Calculated properties

r²SCAN predicts that V_O + N near the HfO2/Si(001) interface (0.3 Å into the amorphous HfO2 from interface 1, the upper (001) face of Si against HfO2) (remark: one site in one model; the defect moves or rebonds away from this site; a nearby site is lower; not checked against measurements) has a dissociation energy to release a free N atom with the Fermi level at midgap of Si (positive if bound) of 7.08 eV and an energy gained on binding a free nitrogen atom when the Fermi level lies at the conduction band minimum of silicon of 7.46 eV.
r²SCAN predicts that oxygen vacancy with incorporated nitrogen near the interface of amorphous SiO2 on amorphous InGaZnO4, model 2 (3.2 angstroms inside the InGaZnO4 (amorphous) from interface 1) (remark: one site in one model; not checked against measurements) has an E_b(N) at constant q = +1 (vs. free N atom, E_b > 0 means bound) of 3.74 eV, an E_b(N) at constant q = 0 (vs. free N atom, E_b > 0 means bound) of 4.43 eV and a binding energy of N relative to a free N atom (positive if bound), Fermi level at the CBM of amorphous InGaZnO4 of 5.68 eV.
HISS predicts that an O vacancy with added N near the interface of amorphous HfO2 on amorphous In3GaZn2O8 (6.4 Å into the amorphous In3GaZn2O8 from interface 1) (remark: one site in one model; a lower structure may be missing; includes a wider rearrangement of the stack; not checked against measurements) has an E_b(N) at constant q = +2 (vs. free N atom, E_b > 0 means bound) of 1.43 eV, an energy gain on capture of a free N atom (positive if bound), Fermi level at the a-In3GaZn2O8 valence band maximum of 3.00 eV and a N binding energy with E_F at midgap of a-In3GaZn2O8 (free-atom reference, positive = bound) of 1.43 eV.
HSE06 gives oxygen-vacancy–nitrogen complex near the interface of an amorphous Al2O3 film on amorphous InGaZnO4 (2.0 angstroms inside the Al2O3 (amorphous) from interface 1) (remark: one site in one model; includes a wider rearrangement of the stack; not checked against measurements) an E_b(N) at constant q = +1 (vs. free N atom, E_b > 0 means bound) of 4.08 eV and an E_b(N) at constant q = 0 (vs. free N atom, E_b > 0 means bound) of 4.54 eV.
HSE06 predicts that oxygen-vacancy–nitrogen complex near the interface of an amorphous HfO2 film on amorphous InGa3Zn2O8 (1.0 angstroms inside the HfO2 (amorphous) from interface 1) (remark: one site in one model; includes a wider rearrangement of the stack; a lower structure may be missing; not checked against measurements) has an E_b(N) at constant q = +2 (vs. free N atom, E_b > 0 means bound) of 1.72 eV, an energy gain on capture of a free N atom (positive if bound), Fermi level at the a-InGa3Zn2O8 valence band maximum of 6.64 eV, a N binding energy with E_F at midgap of a-InGa3Zn2O8 (free-atom reference, positive = bound) of 3.78 eV and a binding energy of N relative to a free N atom (positive if bound), Fermi level at the CBM of amorphous InGa3Zn2O8 of 3.29 eV.
r²SCAN gives an O vacancy with added N near the interface of amorphous Al2O3 on bixbyite In2O3(001) (0.1 Å into the amorphous Al2O3 from interface 1) (remark: one site in one model; a nearby site is lower; a lower state of another sort isn't counted; a lower structure may be missing; includes a wider rearrangement of the stack; not checked against measurements) an E_b(N) at constant q = +2 (vs. free N atom, E_b > 0 means bound) of 3.34 eV, a N binding energy E_b (vs. free atom, E_F at the bixbyite In2O3 VBM, positive = bound) of 4.05 eV and a N binding energy relative to the gas-phase atom (positive when bound, E_F midway between the VBM and CBM of bixbyite In2O3) of 3.34 eV.
HSE06 gives oxygen-vacancy–nitrogen complex near the interface of an amorphous Al2O3 film on amorphous InGaZn4O7 (1.9 angstroms inside the Al2O3 (amorphous) from interface 1) (remark: one site in one model; a lower structure may be missing; not checked against measurements) a binding energy of N relative to a free N atom (positive if bound), Fermi level at the CBM of amorphous InGaZn4O7 of 2.97 eV.
r²SCAN predicts that an O vacancy with added N near the interface of amorphous Al2O3 on amorphous InGa3Zn2O8 (1.2 Å into the amorphous Al2O3 from interface 1) (remark: one site in one model; not checked against measurements) has an E_b(N) at constant q = 0 (vs. free N atom, E_b > 0 means bound) of 5.26 eV.
r²SCAN predicts that an O vacancy with added N near the interface of amorphous HfO2 on amorphous InGaZn4O7 (0.9 Å into the amorphous InGaZn4O7 from interface 2) (remark: one site in one model; a nearby site is lower; a lower state of another sort isn't counted; a lower structure may be missing; includes a wider rearrangement of the stack; not checked against measurements) has an E_b(N) at constant q = +2 (vs. free N atom, E_b > 0 means bound) of 5.08 eV and an energy gain on capture of a free N atom (positive if bound), Fermi level at the a-InGaZn4O7 valence band maximum of 7.51 eV.
HISS gives an O vacancy with added N near the interface of amorphous Al2O3 on amorphous In3GaZn2O8 (2.6 Å into the amorphous In3GaZn2O8 from interface 1) (remark: one site in one model; the defect moves or rebonds away from this site; a lower structure may be missing; includes a wider rearrangement of the stack; not checked against measurements) an E_b(N) at constant q = +2 (vs. free N atom, E_b > 0 means bound) of 2.15 eV, an energy gain on capture of a free N atom (positive if bound), Fermi level at the a-In3GaZn2O8 valence band maximum of 3.81 eV and a N binding energy with E_F at midgap of a-In3GaZn2O8 (free-atom reference, positive = bound) of 2.22 eV.
r²SCAN gives oxygen-vacancy–nitrogen complex near the interface of an amorphous HfO2 film on amorphous In2O3 (6.5 angstroms inside the In2O3 (amorphous) from interface 1) (remark: one site in one model; a lower structure may be missing; includes a wider rearrangement of the stack; not checked against measurements) an energy gain on capture of a free N atom (positive if bound), Fermi level at the a-In2O3 valence band maximum of 7.06 eV, a N binding energy with E_F at midgap of a-In2O3 (free-atom reference, positive = bound) of 5.94 eV and a binding energy of N relative to a free N atom (positive if bound), Fermi level at the CBM of amorphous In2O3 of 4.81 eV.